crystal  space group  theory  result
YMn2GaC  Cmcm  r²SCAN  shortest Mn–C bond length 1.86 Å; shortest Mn–Ga bond length 2.49 Å; shortest Y–C bond length 2.68 Å
YAgSnS4  Imma  r²SCAN  shortest Ag–S bond length 2.53 Å; shortest Sn–S bond length 2.56 Å; shortest Y–S bond length 2.72 Å
Zr5CuPb3  P63/mcm  r²SCAN  shortest Zr–Cu bond length 2.69 Å; minimum Zr–Zr interatomic distance 2.97 Å; shortest Zr–Pb bond length 2.99 Å
Cu3Zn5  Cmmm  r²SCAN  shortest Cu–Zn bond length 2.51 Å; minimum Zn–Zn interatomic distance 2.55 Å
Cs3HIF  P21/m  r²SCAN+rVV10  shortest Cs–F bond length 2.74 Å; shortest Cs–H bond length 3.01 Å; shortest Cs–I bond length 3.83 Å
ZrTa3Nb4  P4/mmm  r²SCAN  shortest Ta–Nb bond length 2.85 Å; shortest Zr–Nb bond length 2.92 Å
Ti4CuSnC2  P-6m2  r²SCAN  shortest Ti–C bond length 2.12 Å; shortest Ti–Cu bond length 2.72 Å; shortest Ti–Sn bond length 2.95 Å
YUSi2O8  I-4m2  r²SCAN+U  shortest Si–O bond length 1.63 Å; shortest U–O bond length 2.23 Å; shortest Y–O bond length 2.27 Å